Calculated properties

GGA-PBEsol predicts that UCo2Ni2Sn (Imm2, No. 44) (+3.6% equibiaxial strain in (100)) has a volume of 14.1 Å3/atom.
LDA predicts that TiTaRe2Mo2 (Imm2) (at 5 GPa) has a calculated energy band gap of 0.00 eV.
r²SCAN predicts that Ba2InTe4 (P21/m, No. 11) (+1% equibiaxial strain in (001)) has a volume of 39.3 Å3/atom.
rVV10 predicts that C2H6Cl5SeTa (Cmc21, No. 36) (-2% equibiaxial strain in (001)) has a hole effective mass mh* harmonically averaged over directions of 3.060 m_0, a strain energy per atom of 1.121 meV per atom and an average in-plane stress (tensile positive) of -0.566 GPa.